First-principles data

Within PBE0, CsNaMg₂As₂ in P4mm is found to have a compression modulus of 21 GPa.

Al₂NP in R3m was studied in HSE06, where its compression modulus equals 124 GPa.

SrBePH in P3m1 was studied in PBEsol, where its compression modulus equals 70 GPa.

MgHfZn in P4/nmm was studied in N12, where its compression modulus equals 75 GPa.

K3LaTb2S6 in C2/m was studied in MACE-MPA-0 (machine-learned potential), where its compression modulus equals 38 GPa.

TiNiSi₄ in R3̄m was studied in PBEsol, where its compression modulus equals 142 GPa.

SrCaAu₂P₂ in P3̄m1 was studied in PBEsol, where its compression modulus equals 76 GPa.

Within PET-OMAD-S (machine-learned potential), InAlS₂ in C2/c is found to have a compression modulus of 24 GPa.

Ti₅Mo₃ in Im3̄m was studied in EAM (force field), where its compression modulus equals 154 GPa.

Ti₄PtLi in P4/mmm was studied in PET-OMat-S (machine-learned potential), where its compression modulus equals 64 GPa.

MgScGe2 in P4/mmm was studied in HISS, where its compression modulus equals 77 GPa.

Ca₂NbN₃ in C2/c was studied in HSEsol, where its compression modulus equals 131 GPa.